formula & space group & case & theory & remark & result \\
\hline
initially clean β-Si3N4(10-10) surface with 2 N replaced by 3 O at each of 2.3 sites per nm² & - & reaction 2 N(surface) + 3 H2O(g) → 3 O(surface) + 2 NH3(g), 1.32 nm² surface cell & HSE06//r2SCAN+rVV10 & not checked against measurements; a rebuilt layer, which a real surface needn't reach & average reaction energy from zero to this coverage -6.94 eV; mean ΔE_rxn from 1.5 nm⁻² up to this coverage -6.53 eV \\
isolated neutral S–Sr atom pair & - & lowest electronic state obtained, classical binary collision, repulsive part of the potential only, energy in the centre-of-mass frame & scalar-relativistic LDA & not checked against measurements & σMT(E = 100 eV) 4.03 Å²; σMT(E = 300 eV) 2.38 Å²; σMT(E = 1000 eV) 1.13 Å²; σMT(E = 3000 eV) 0.540 Å² \\
amorphous oxide with a metal composition of In:Ga:Zn = 1:1:4 & - & Ga atom (bonded to 4 O at 1.82 to 1.92 Å), no defects, quench #3 & LAK on r2SCAN geometries & such values missed their lab check; a learned potential made the glass & ⁷¹Ga NMR quadrupolar coupling parameter C_Q -16.4 MHz \\
AlN & P63mc & ordered alloy with C on 1 of 8 Al sites, wurtzite structure, neutral Al7CN8 cell of symmetry P3m1, in shear on (10-10) along [-12-10], other stresses relaxed & PBEsol & not checked against measurements; earlier instabilities weren't tested & ideal shear strength τ_max (first peak of true stress vs. strain) 16.2 GPa; shear strain (engineering) at peak stress 19.8 %; relative change in theoretical shear strength compared with the undoped material -3.5 % \\
gas-phase dissociative electron attachment e⁻ + MgHEt → MgEt⁻ + H & - & - & r2SCAN-D4//ωB97X-D3(BJ) & not checked against measurements & thermochemical threshold Eth(0 K) 2.04 eV \\
dissociation of gaseous ScO(OH) into ScO and OH & - & - & r2SCAN-D4//ωB97X-D3(BJ) & not checked against measurements & 0 K bond dissociation energy 4.72 eV \\
amorphous In-Ga-Zn oxide (In:Ga:Zn = 2:3:1) & - & O atom (of a hydroxyl; neighbours Ga at 2.01 Å (which has 5 O), Ga at 2.10 Å (5 O), Ga at 2.17 Å (5 O); H at 0.969 Å; 0.97 Å from the defect) at an O vacancy holding two H (charge +2; as one H on metal and a hydroxyl; the missing O was bonded to 1 In and 2 Ga; nearest metals Ga at 2.0 Å, In at 2.0 Å, Ga at 2.5 Å, Zn at 3.5 Å and Ga at 3.5 Å) & LAK ΔSCF on r2SCAN geometries & a learned potential made the glass; without the cell's charged background, about 0.2 eV higher per unit of positive charge & ΔEB(O 1s) with respect to the pristine-film O average 1.45 eV \\
Mo(110) with 5.4×10¹⁴ cm⁻² Cl adsorbed on the terrace & - & etch step *MoCl2 + *Cl → MoCl3(g) (the Mo is an adatom, and takes Cl from the terrace), 1.12 nm² surface cell & RPBE//r2SCAN+rVV10 & not checked against measurements & reaction energy, final state the adsorbed product in its most stable form found 0.62 eV \\